At the r²SCAN level, MgZr2Ag (P4mm) shows a shear modulus of 37 GPa and a Young's modulus of 97 GPa.
According to HSE06, CuLiO2 (C2/m, No. 12) has a calculated least direct gap of 2.81 eV.